Simulation summary

Ta<sub>2</sub>Si<sub>3</sub>As [P2<sub>1</sub>/m, monoclinic] | r2SCAN | magnetic moment: 0.0 μB per atom
orthorhombic PrNiO<sub>3</sub> | r2SCAN+U | ρ<sub>calc</sub>: 7.30 g/cc | signed distance to the hull of all other phases (positive above): -47 meV per atom | DOS at E<sub>F</sub>: 0.04 per eV per atom
Li<sub>2</sub>Pb<sub>3</sub>Cl<sub>8</sub> [C2/m, monoclinic] | HSEsol | calculated direct band gap: 4.22 eV | calculated E<sub>g</sub>^SOC: 3.74 eV | ρ<sub>calc</sub>: 4.19 g/cc | signed distance to the hull of all other phases (positive above): 59 meV per atom
Ti2PSe2 [P-3m1], (0001) surface | r2SCAN | E<sub>vac</sub> − E<sub>F</sub>: 5.5 eV
MgZnPN<sub>3</sub> [Cc, monoclinic] | r2SCAN+rVV10 | K<sub>0</sub>: 182 GPa
Ca3Os4Si4 [I4/mmm] | r2SCAN | magnetic moment: 0.0 μB per atom
NaPt<sub>3</sub>AgB(10-11) surface [P6/mmm, hexagonal] | r2SCAN | surface energy γ: 1.4 J/m2
ThLi₂I₆ [P3̄1c, trigonal] | r2SCAN+rVV10 | magnetic moment: 0.0 μB per atom
Mg<sub>16</sub>Hf<sub>15</sub>ReB<sub>64</sub> [P6/mmm, hexagonal] | r2SCAN | magnetic moment: 0.0 μB per atom
FePd<sub>2</sub> [P-3m1, trigonal] | r2SCAN | ρ<sub>calc</sub>: 10.47 g/cc | signed distance to the hull of all other phases (positive above): 52 meV per atom | E<sub>coh</sub> per atom: 4.40 eV atom⁻¹ | DOS at E<sub>F</sub>: 0.64 per eV per atom
BaIr<sub>3</sub>O<sub>6</sub> [Cmcm, orthorhombic] | r2SCAN (remark: the magnetic order is undecided) | magnetic moment: 0.0 μB per atom
Sr10Mg9Si10 [P-4] | r2SCAN | ρ<sub>calc</sub>: 2.96 g/cc | signed distance to the hull of all other phases (positive above): 57 meV per atom | E<sub>coh</sub> per atom: 3.18 eV atom⁻¹ | DOS at E<sub>F</sub>: 0.30 per eV per atom
PrB2C2 [P4/mbm], dilute Cu solute | r2SCAN | dissolution energy of copper: 2.44 eV | dissolution energy of copper at saturation: 2.44 eV | relaxation volume of the Cu solute: -1.4 Å³ | heat of solution at saturation minus that from the element: 0.00 eV
MoOF4 [I4] | r2SCAN+rVV10 | magnetic moment: 0.0 μB per atom
SrHf(BO<sub>3</sub>)<sub>2</sub> [R-3, rhombohedral] | r2SCAN+rVV10 | ρ<sub>calc</sub>: 5.31 g/cc | signed distance to the hull of all other phases (positive above): 2 meV per atom | E<sub>coh</sub> per atom: 7.07 eV atom⁻¹
Ga<sub>3</sub>AlN<sub>4</sub> [Cmc2<sub>1</sub>, orthorhombic] | a calculation of effective masses (r2SCAN on HSE06's structure, without spin-orbit coupling) | splitting between the spin-up and spin-down valence band maxima: 0.00 eV
La<sub>3</sub>Si<sub>2</sub>O [C2/c, monoclinic] | r2SCAN | formation energy per atom: -1.5 eV atom⁻¹
SrCu16Be7Si8Te32 [P-42m] | HSEsol | atomic volume: 25 A^3/atom
Mn<sub>4</sub>TiN<sub>5</sub> [I4/mmm, tetragonal] | r2SCAN | ρ<sub>calc</sub>: 6.02 g/cc | signed distance to the hull of all other phases (positive above): 12 meV per atom | E<sub>coh</sub> per atom: 5.00 eV atom⁻¹ | DOS at E<sub>F</sub>: 0.36 per eV per atom
In<sub>8</sub>SbP<sub>7</sub> [F-43m, cubic] | HSE06 | calculated E<sub>g</sub>^SOC: 0.77 eV
Si<sub>2</sub>C [P4<sub>2</sub>/ncm, tetragonal] | r2SCAN | magnetic moment: 0.0 μB per atom
Ta<sub>5</sub>Ni<sub>21</sub>Pt<sub>5</sub>Te<sub>10</sub> [I4, tetragonal] | r2SCAN | Wulff-averaged surface energy: 0.33 J/m2 | percentage area of the main crystallographic form in the equilibrium habit: 84 % | equilibrium morphology flatness: 9.14 | elongation of the Wulff shape: 1 | sphericity of the Wulff shape: 0.46
BaCe(O<sub>2</sub>)<sub>3</sub> [Pm-3, cubic] | r2SCAN | ρ<sub>calc</sub>: 6.06 g/cc | signed distance to the hull of all other phases (positive above): 26 meV per atom | E<sub>coh</sub> per atom: 5.04 eV atom⁻¹
Zr<sub>6</sub>C<sub>5</sub>O [C2/m, monoclinic] | r2SCAN | atomic volume: 13 A^3/atom